DFT results

LAK ΔSCF on r2SCAN geometries predicts that an In atom (neighbours O at 2.09, 2.17, 2.18, 2.20, 2.24 and 2.30 Å; nearest metal Ga at 3.13 Å) in amorphous In-Ga-Zn oxide (In:Ga:Zn = 4:1:1) (defect-free, quenched sample 5) (remark: not checked against measurements; a learned potential made the glass) has an In 3d core-level shift (CLS) from the mean In binding energy in the pristine film of 0.09 eV.